Hf<sub>3</sub>Ge (space group P1), neutral missing Hf atom (next to 3 Ge and 10 Hf), 32-atom cell | r²SCAN | mean outward shift of the defect site's first shell of neighbours 0.009 Å | largest shift of a host atom 0.211 Å
BaLa<sub>2</sub>Zn<sub>3</sub> (space group P4/mmm), neutral missing Zn atom (14-fold site), 24-atom cell | HSE | density of states within about 0.4 eV of the Fermi level 0.799 states/eV per atom